Simulation summary

Compound & Symmetry & Case & Functional & Remark & Result \\
\hline
monoclinic Sc$_{5}$Si$_{6}$ & P2/m, no. 10 & - & HISS & - & D(E) averaged from about 0.4 eV below to about 0.4 eV above E$_{F}$ 0.312 states/eV per atom \\
monoclinic Sr$_{2}$Pd$_{3}$ & C2/c, no. 15 & - & optPBE-vdW & - & D(E) averaged from about 0.4 eV below to about 0.4 eV above E$_{F}$ 0.320 states/eV per atom \\
tetragonal Ni$_{2}$InSn$_{3}$ & P4$_{2}$/mcm, no. 132 & - & LDA & - & D(E) averaged from about 0.4 eV below to about 0.4 eV above E$_{F}$ 0.381 states/eV per atom \\
tetragonal TaWMo$_{3}$ & I4mm, no. 107 & Nb$_{W}$, on 1 of 5 sublattice sites & PBEsol & - & D(E) averaged from about 0.4 eV below to about 0.4 eV above E$_{F}$ 0.443 states/eV per atom \\
rock-salt GaTe & Fm$\bar{3}$m, no. 225 & Br$_{Te}$, on 1 of 27 sublattice sites & PBEsol & doubtful & D(E) averaged from about 0.4 eV below to about 0.4 eV above E$_{F}$ 0.460 states/eV per atom \\
tetragonal Zr$_{5}$Ag & P4/mmm, no. 123 & H$_{i}^{0}$, 24-atom supercell & HSE06 & - & D(E) averaged from about 0.4 eV below to about 0.4 eV above E$_{F}$ 0.808 states/eV per atom \\
CaCuSb & P63/mmc & - & optB88-vdW & doubtful: the average over energy may be far from the value at the Fermi level itself, and can even change the other way & D(E) averaged from about 0.4 eV below to about 0.4 eV above E$_{F}$ 0.210 states/eV per atom \\
Si7C5Ge2 & Imm2 & neutral Si vacancy (site 3 of 4), 28-atom cell & r2SCAN & - & D(E) averaged from about 0.4 eV below to about 0.4 eV above E$_{F}$ 0.141 states/eV per atom \\
orthorhombic Sc$_{5}$Sb$_{4}$Bi & Immm, no. 71 & Sn$_{Sb}$ (site 2 of 2), doped with 12.5% tin & r2SCAN & - & D(E) averaged from about 0.4 eV below to about 0.4 eV above E$_{F}$ 0.214 states/eV per atom \\
orthorhombic MgNiSi & Pnma, no. 62 & Fe$_{Ni}$, on 1 of 8 sublattice sites & r2SCAN & - & D(E) averaged from about 0.4 eV below to about 0.4 eV above E$_{F}$ 0.348 states/eV per atom \\
monoclinic Sr$_{4}$Cu$_{4}$Si$_{7}$Ge & Cm, no. 8 & - & GAM & - & D(E) averaged from about 0.4 eV below to about 0.4 eV above E$_{F}$ 0.360 states/eV per atom \\
orthorhombic Sc$_{2}$IrPt & Cmmm, no. 65 & H$_{i}^{0}$, 32-atom supercell & optPBE-vdW & - & D(E) averaged from about 0.4 eV below to about 0.4 eV above E$_{F}$ 0.523 states/eV per atom \\
cubic Fe$_{3}$NiN & Pm$\bar{3}$m, no. 221 & Pd$_{Ni}$, on 1 of 8 sublattice sites & r2SCAN & - & D(E) averaged from about 0.4 eV below to about 0.4 eV above E$_{F}$ 0.729 states/eV per atom; spin polarization near the Fermi level -76.56 %; net spin magnetisation per cell 70.68 Bohr magnetons; maximum local spin moment 2.714 Bohr magnetons \\
FeCo3PtNi3 & R-3m & Al substituting for Fe, 1 in 4 & HSE06 & - & D(E) averaged from about 0.4 eV below to about 0.4 eV above E$_{F}$ 0.280 states/eV per atom; spin polarization near the Fermi level -33.11 %; net spin magnetisation per cell 44.3 Bohr magnetons; maximum local spin moment 3.376 Bohr magnetons \\
LaZrTe3 & C2/m & Hf substituting for Zr, 1 in 6 & r2SCAN & - & D(E) averaged from about 0.4 eV below to about 0.4 eV above E$_{F}$ 0.515 states/eV per atom \\
CsCl-type CaPd & Pm-3m & - & WC & - & D(E) averaged from about 0.4 eV below to about 0.4 eV above E$_{F}$ 0.385 states/eV per atom \\
triclinic V$_{2}$Ga$_{3}$ & P$\bar{1}$, no. 2 & - & v2-sregTM & - & D(E) averaged from about 0.4 eV below to about 0.4 eV above E$_{F}$ 0.475 states/eV per atom \\
monoclinic Mg$_{2}$Y$_{2}$Pd$_{8}$SnPb$_{3}$ & Cm, no. 8 & - & PBEsol & - & D(E) averaged from about 0.4 eV below to about 0.4 eV above E$_{F}$ 0.421 states/eV per atom; energy relative to the composition-weighted average of MgYPd$_{4}$Sn$_{2}$ and MgYPd$_{4}$Pb$_{2}$ in their R$\bar{3}$m forms -2.977 meV atom⁻¹ \\
trigonal Au$_{4}$AgCu$_{2}$Sn$_{5}$ & P3m1, no. 156 & v$_{Sn}^{0}$ (site 4 of 5), 36-atom supercell & PBEsol & doubtful & D(E) averaged from about 0.4 eV below to about 0.4 eV above E$_{F}$ 0.377 states/eV per atom \\
tetragonal LaYPd$_{6}$ & P4/mmm, no. 123 & Y$_{Pd}^{0}$ (next to 8 Pd and 4 Y), 32-atom supercell & HSE06 & - & D(E) averaged from about 0.4 eV below to about 0.4 eV above E$_{F}$ 0.176 states/eV per atom \\
tetragonal Co$_{3}$RuNi$_{2}$Ga$_{6}$ & I4mm, no. 107 & - & r2SCAN & - & D(E) averaged from about 0.4 eV below to about 0.4 eV above E$_{F}$ 0.373 states/eV per atom; spin polarization near the Fermi level 13.72 %; maximum local spin moment 0.687 Bohr magnetons \\
RuRh2CoAl4 & C2/m & - & PBEsol & - & D(E) averaged from about 0.4 eV below to about 0.4 eV above E$_{F}$ 0.222 states/eV per atom \\
tetragonal Be$_{12}$Fe & I4/mmm, no. 139 & Cu$_{Fe}$, on 1 of 4 sublattice sites & r2SCAN & - & D(E) averaged from about 0.4 eV below to about 0.4 eV above E$_{F}$ 0.162 states/eV per atom \\
tetragonal Ta$_{3}$Nb$_{4}$ & I4/mmm, no. 139 & Zr$_{Ta}$ (site 1 of 2), on 1 of 15 sublattice sites & r2SCAN & - & D(E) averaged from about 0.4 eV below to about 0.4 eV above E$_{F}$ 1.359 states/eV per atom \\
YZr2Pt9 & P4/mmm & neutral Pt vacancy (site 3 of 4), 24-atom cell & PBEsol & - & D(E) averaged from about 0.4 eV below to about 0.4 eV above E$_{F}$ 0.370 states/eV per atom \\
tetragonal TaWNi$_{12}$Ga$_{2}$ & I4/mmm, no. 139 & - & PBEsol & - & D(E) averaged from about 0.4 eV below to about 0.4 eV above E$_{F}$ 0.549 states/eV per atom; energy relative to the composition-weighted average of WNi$_{6}$Ga and TaNi$_{6}$Ga in their P4/mmm forms -3.146 meV atom⁻¹ \\
CrB-type NbB & - & P$_{B}$, on 1 of 14 sublattice sites & r2SCAN & - & D(E) averaged from about 0.4 eV below to about 0.4 eV above E$_{F}$ 0.275 states/eV per atom \\
cubic Ni$_{2}$As & Fm$\bar{3}$m, no. 225 & Ga$_{As}$, doped with 6.25% gallium & HISS & - & D(E) averaged from about 0.4 eV below to about 0.4 eV above E$_{F}$ 0.562 states/eV per atom \\
tetragonal Pt$_{5}$SnP & P4/mmm, no. 123 & - & HSE03 & - & D(E) averaged from about 0.4 eV below to about 0.4 eV above E$_{F}$ 0.298 states/eV per atom \\
TaRh & P4/nmm & Mo substituting for Ta, 1 in 16 & r2SCAN & - & D(E) averaged from about 0.4 eV below to about 0.4 eV above E$_{F}$ 0.806 states/eV per atom \\
tetragonal Ta$_{4}$N$_{5}$ & I4/m, no. 87 & - & BEEF-vdW & - & D(E) averaged from about 0.4 eV below to about 0.4 eV above E$_{F}$ 0.200 states/eV per atom \\
rhombohedral ordered ScTe$_{0.5}$S$_{0.5}$ & R3m, no. 160 & v$_{Te}^{0}$, 28-atom supercell & LDA & doubtful: the average over energy may be far from the value at the Fermi level itself, and can even change the other way & D(E) averaged from about 0.4 eV below to about 0.4 eV above E$_{F}$ 0.515 states/eV per atom \\